First-principles data

compound & symmetry & theory & mean atomic volume [Å3/atom] \\
\hline
Al₄Sc₂LuGd & No. 123 & r2SCAN & 20.9 \\
Fe₂Mn₅S₈ & No. 111 & r2SCAN & 21.2 \\